| Formula | Space group | Case | Functional | Remark | Result |
|---|---|---|---|---|---|
| a-InGaZnO (In:Ga:Zn = 10:1:1) | - | O atom (bonded to 4 In at 2.12 to 2.26 Å), no defects, quench #4 | r2SCAN with semicore states | such values missed their lab check; a learned potential made the glass | quadrupole coupling C_Q of ¹⁷O 1.42 MHz |
| corundum (Al2O3) | - | C-for-O substitution, charge-state-specific ground-state geometry | HSE06 | not checked against measurements | change in formation energy at a hydrostatic volume change of -1.5% (charge -2, Fermi level at the valence band top) 293 meV; change in formation energy at a hydrostatic volume change of +1.5% (charge -2, Fermi level at the valence band top) -295 meV; change in formation energy at -2% biaxial strain in the (001) plane (charge -2, Fermi level at the valence band top) 450 meV; change in formation energy at +2% biaxial strain in the (001) plane (charge -2, Fermi level at the valence band top) -898 meV; change in formation energy at -1% strain under uniaxial stress along [100] in the most favourable orientation (charge -2, Fermi level at the valence band top) 45 meV; change in formation energy at +1% strain under uniaxial stress along [100] in the most favourable orientation (charge -2, Fermi level at the valence band top) -194 meV |
| bond-breaking step that turns adsorbed AlH2 into adsorbed AlH plus hydrogen adatom on Al/Ir-terminated IrAl(110) | - | - | r2SCAN+rVV10//rev-vdW-DF2 | the same calculation in rev-vdW-DF2 missed its lab check; a bond is so stretched that an adsorbate may be little more than its pieces | activation barrier from the adsorbed reactant 0.18 eV |
| 4H-SiC | P63mc | In-for-C substitution, polytype 4H, h site of the C sublattice, defect charge -1 | PBEsol (partly with r2SCAN force constants) + T-matrix | not checked against measurements; the defect's scattering is probably a little low; a weak resonance can come from the cell's size; from a small supercell, whose images affect the defect strongly | resonant phonon-scattering frequency 3.4 THz |
| SiCl4 adsorbed on Si-terminated C49-TiSi2(021) (axes a < c < b) | - | - | rev-vdW-DF2 | - | Cl-Si bond length within the adsorbate 2.04 Å |
| amorphous Ga-Zn-O with Ga:Zn = 2:1 | - | O atom (bonded to 1 Ga and 2 Zn at 1.82 to 1.93 Å), no defects, quench #1 | r2SCAN with semicore states | such values missed their lab check; a learned potential made the glass | quadrupole coupling C_Q of ¹⁷O 4.82 MHz |
| pristine Mo(110) | - | C atom (bonded to 3 H and C) of intact adsorbed BuNH2, areal coverage of 0.89 per square nanometer | RPBE ΔSCF on r2SCAN+rVV10 geometries | its lab check passed, but had no case like this; the hole is probably overscreened in this small cell | core-level C 1s binding energy (from the Fermi level, calibrated to one measured line) 284.97 eV |
| Si–N bond rupture upon HCl attack on the silicon nitride model compound Si(NH2)3-N(SiH3)2 in aqueous media | - | 3 more waters included explicitly, 1 mol dm⁻³ etchant with its components already associated, proceeds directly with no adduct | LC-ωPBE-D3(BJ)/SMD//B3LYP-D4 | this method missed its lab check; the change with temperature is unreliable; probably overstates the barrier, as another protonated group would leave first; ωB97M-V's Si-N barriers are far below those from measured etch rates | log10 of the Eyring rate per bond in s⁻¹ (80 °C, 1 mol/L of preassociated etchant) -11.8 |